formula  symmetry  case  method  remark  result
Sc3Se2S2  C2/m  +3% biaxial strain in the (001) plane  HISS+SOC  -  density of states within about 0.2 eV of the Fermi energy 0.231 states/eV per atom; E(ε) − E(0) 17.86 meV per atom; half-trace of the in-plane stress tensor (compression negative) 4.256 GPa
Ru-Al-Ni compound Ru3AlNi2  P3m1  -  DFT-HSE06  doubtful: the cells may be in different spin or electronic states, so their differences needn't come from the stated change  density of states within about 0.2 eV of the Fermi energy 0.466 states/eV per atom
SrMnF6 (strontium manganese fluoride)  R-3m  -  DFT-r2SCAN  -  ΔEf -3.34 eV/atom
Ag2CdGeTe2Se2  C2  -  DFT-PBEsol  -  V/N 28.3 Å3/atom